Calculated properties

formula	system	functional	remark	result
amorphous InGaZnO4 (cooled at 3 K/ps)	O atom (bonded to 1 Ga and 2 Zn; to 1 In, 1 Ga and 2 Zn without the defect; 3.30 Å from the defect) at an O vacancy (charge +2; the missing O was bonded to 2 In, 1 Ga and 1 Zn; nearest metals In at 2.3 Å, Zn at 2.4 Å, In at 2.4 Å, Ga at 2.7 Å and Zn at 3.2 Å)	DFT (r2SCAN)	such values missed their lab check; a learned potential made the glass	oxygen-17 quadrupolar coupling C_Q -5.18 MHz; η (EFG) 0.57
amorphous InGaZnO_x (In/Ga/Zn molar ratio 2/1/1)	O atom (bonded to 2 In, 1 Ga and 1 Zn; 3.51 Å from the defect) at an O vacancy (charge 0; the missing O was bonded to 3 In and 1 Zn; nearest metals Zn at 1.7 Å, In at 1.8 Å, In at 2.2 Å, In at 2.6 Å and Zn at 3.5 Å)	LAK on r2SCAN geometries	such values missed their lab check; a learned potential made the glass	oxygen-17 quadrupolar coupling C_Q 2.18 MHz